{"formula": "orthorhombic GaAlO2", "sg": "Ima2, #46", "xc": "HSE06 hybrid DFT", "calculated least direct gap [eV]": 2.35}
{"formula": "BaAu2SiSe4", "sg": "I222", "xc": "HSE06 hybrid DFT", "calculated least direct gap [eV]": 1.93, "calculated band gap with spin-orbit coupling [eV]": 1.60, "density [g/cm³]": 6.45, "energy above competing phases [meV/atom]": -8}
{"formula": "Ca2MnTaO6", "sg": "P21/m", "xc": "r²SCAN+U", "calculated least direct gap [eV]": 1.09}
{"formula": "cubic Zr6Ga2O", "sg": "Fm-3m, #225", "xc": "HSE06 hybrid DFT", "calculated least direct gap [eV]": 0.23, "calculated band gap with spin-orbit coupling [eV]": 0.14}
{"formula": "Cu2InBSe4", "sg": "I-42m", "xc": "HSE06 hybrid DFT", "calculated least direct gap [eV]": 0.83, "calculated band gap with spin-orbit coupling [eV]": 0.74}
{"formula": "Ga2Al4O9", "sg": "P-3c1", "xc": "HSE06 hybrid DFT", "calculated least direct gap [eV]": 6.65, "calculated band gap with spin-orbit coupling [eV]": 6.60}
{"formula": "orthorhombic YB3O6", "sg": "Ibam, #72", "xc": "HSE06 hybrid DFT", "calculated least direct gap [eV]": 7.20}
{"formula": "Ga4GeSb2Te", "sg": "I-4", "xc": "HSE06 hybrid DFT", "calculated least direct gap [eV]": 0.88, "calculated band gap with spin-orbit coupling [eV]": 0.67}
{"formula": "BaCd2O3", "sg": "Pmmn", "xc": "HSE06 hybrid DFT", "calculated least direct gap [eV]": 2.55, "density [g/cm³]": 7.08, "energy above competing phases [meV/atom]": 14}
{"formula": "orthorhombic ZnZrN2", "sg": "Pna21, #33", "xc": "HSE06 hybrid DFT", "calculated least direct gap [eV]": 4.04, "calculated band gap with spin-orbit coupling [eV]": 3.74}
{"formula": "CdAlAsSe", "sg": "R3m", "xc": "HSE06+D3", "calculated least direct gap [eV]": 2.16, "density [g/cm³]": 4.98, "energy above competing phases [meV/atom]": 13}
{"formula": "cubic Mg3ZnSe4", "sg": "P-43m, #215", "xc": "HSE06 hybrid DFT", "calculated least direct gap [eV]": 3.25}
{"formula": "β-BiFeO3", "sg": "Pnma", "xc": "HSE06 hybrid DFT", "calculated least direct gap [eV]": 2.97, "density [g/cm³]": 8.73, "energy above competing phases [meV/atom]": 55, "measured": "BiFeO3 (R3c): density 8.31 g/cm³ (polycrystal, pycnometer)"}
{"formula": "tetragonal Mg2PbSnP4", "sg": "I-4, #82", "xc": "HSE06 hybrid DFT", "calculated least direct gap [eV]": 1.48}
{"formula": "chalcopyrite BeSnAs2", "xc": "HSE06 hybrid DFT", "calculated least direct gap [eV]": 1.46, "calculated band gap with spin-orbit coupling [eV]": 1.12}
{"formula": "orthorhombic Y2W3O12", "xc": "HSE06 hybrid DFT", "calculated least direct gap [eV]": 6.23, "calculated band gap with spin-orbit coupling [eV]": 6.16}
{"formula": "triclinic NaGeTe2", "sg": "P-1, #2", "xc": "HSE06 hybrid DFT", "calculated least direct gap [eV]": 1.22}
{"formula": "SrAlGeH", "sg": "P3m1", "xc": "HSE06 hybrid DFT", "calculated least direct gap [eV]": 1.78, "calculated band gap with spin-orbit coupling [eV]": 1.17}
{"formula": "zinc-blende MgSe", "sg": "F-43m", "xc": "HSE06 hybrid DFT", "calculated least direct gap [eV]": 3.67, "measured": "band gap 4.0 eV (zincblende)"}
{"formula": "tetragonal VO(SO4)", "sg": "P4/nmm, #129", "xc": "HSE06 hybrid DFT", "calculated least direct gap [eV]": 3.95, "density [g/cm³]": 3.20, "energy above competing phases [meV/atom]": 15, "measured": "VO(SO4) (α, P4/n): density 3.36 g/cm³ (powder, X-ray density)"}
{"formula": "monoclinic Co2In2GeO8", "sg": "C2/m, #12", "xc": "r2SCAN meta-GGA", "calculated least direct gap [eV]": 1.62}
{"formula": "cubic Zn3BeTe4", "sg": "P-43m, #215", "xc": "HSE06 hybrid DFT", "calculated least direct gap [eV]": 2.81}
{"formula": "rhombohedral Cs4MgCl6", "sg": "R-3c, #167", "xc": "HSE06 hybrid DFT", "calculated least direct gap [eV]": 6.06}
{"formula": "tetragonal KMgP", "sg": "P4/nmm, #129", "xc": "HSE06 hybrid DFT", "calculated least direct gap [eV]": 2.63}